{"compound": "Ba2TiSnO6", "space_group": "P4mm", "system": "+2% (001) biaxial strain", "method": "PET-OMAD-S (machine-learned potential)", "strain energy per atom [meV atom⁻¹]": 9.566, "direction-averaged in-plane stress σip (positive for tension) [GPa]": 5.529}
{"compound": "Li2TaSbO6", "space_group": "R3", "system": "+1.5% shear, axes [0001] and [11-20]", "method": "MACE-MPA-0 (machine-learned potential)", "strain energy per atom [meV atom⁻¹]": 0.833, "shear component of the stress tensor [GPa]": 1.642}
{"compound": "Sb4Se3Te3", "space_group": "P-1", "system": "+2% biaxial strain in the (001) plane", "method": "r2SCAN+D3(BJ)", "strain energy per atom [meV atom⁻¹]": 5.798, "direction-averaged in-plane stress σip (positive for tension) [GPa]": 1.545}
{"compound": "In3P2As", "space_group": "I-4m2", "system": "-1.6% (100) biaxial strain", "method": "PET-OMat-S (machine-learned potential)", "strain energy per atom [meV atom⁻¹]": 4.874, "direction-averaged in-plane stress σip (positive for tension) [GPa]": -1.802}
{"compound": "V3Fe3Sn2", "space_group": "P-6m2", "system": "uniaxial strain ∥ [0001]: +1.5%", "method": "PET-OMat-S (machine-learned potential)", "strain energy per atom [meV atom⁻¹]": 2.406, "stress along the uniaxial loading direction (positive for tension) [GPa]": 3.413}
{"compound": "Ba2Al4AsP3", "space_group": "P2_1", "system": "uniaxial strain ∥ [100]: -1%", "method": "PET-OMat-S (machine-learned potential)", "strain energy per atom [meV atom⁻¹]": 0.506, "stress along the uniaxial loading direction (positive for tension) [GPa]": -0.618}
{"compound": "perite PbBiO2Cl", "system": "-1% (100) biaxial strain", "method": "GGA-PBEsol", "strain energy per atom [meV atom⁻¹]": 1.771, "direction-averaged in-plane stress σip (positive for tension) [GPa]": -1.262}
{"compound": "Cd6ZnS7", "space_group": "Cm", "system": "+1.12% shear, axes [100] and [010]", "method": "PET-OMAD-S (machine-learned potential)", "strain energy per atom [meV atom⁻¹]": 0.244, "shear component of the stress tensor [GPa]": 0.292}
{"compound": "t-Se", "system": "-1.6% (10-10) biaxial strain", "method": "vdW-DF-cx", "strain energy per atom [meV atom⁻¹]": 2.727, "direction-averaged in-plane stress σip (positive for tension) [GPa]": -1.078}
{"compound": "CdSiNSb", "space_group": "P3m1", "system": "uniaxial strain ∥ [1-100]: +0.75%", "method": "MACE-MPA-0 (machine-learned potential)", "strain energy per atom [meV atom⁻¹]": 0.280, "stress along the uniaxial loading direction (positive for tension) [GPa]": 0.548}
{"compound": "CaHgOS", "space_group": "P6_3mc", "system": "(0001)-plane biaxial strain: +1.6%, cell clamped out of plane", "method": "r²SCAN", "strain energy per atom [meV atom⁻¹]": 4.881, "direction-averaged in-plane stress σip (positive for tension) [GPa]": 2.382}
{"compound": "Al2SeS", "system": "two-dimensional structure, +3% in-plane biaxial strain", "method": "r²SCAN", "strain energy per atom [meV atom⁻¹]": 15.79, "average in-plane stress σ2D (+ tensile, − compressive) [N/m]": 2.923}